Simulation summary

| compound | symmetry | case | method | remark | relaxed ΔW_sep per Mn atom (bulk-to-surface E_seg, negative if embrittling) [eV] | relative shift of the relaxed separation work from the pure-crystal value [%] |
|---|---|---|---|---|---|---|
| Cu | Fm-3m | cleavage through a sheet of Mn on Cu sites in the (100) plane, 3.92 Mn per nm² or 1 per 4 primitive cells of the plane, neutral cell, cut between atomic planes 1.79 Å apart | r²SCAN+rVV10 on r²SCAN geometries | the same calculation in r2SCAN missed its lab check | -0.17 | -2.6 |